{"formula": "free-standing α-Al₂O₃(0001) thin film (corundum, R3̄c, 8 cation layers)", "case": "HCl adsorbed on both surfaces at 1 per 20 Å² each, indexed to lattice parameters 4.8, 4.8 and 13.0 Å", "xc": "one-shot HSE06 on r2SCAN+rVV10 orbitals and geometries", "remark": "not checked against measurements; sensitive to the arrangement of H", "change in ionisation energy from the bare film (from the bulk band edge, mean of both faces) [eV]": 2.56}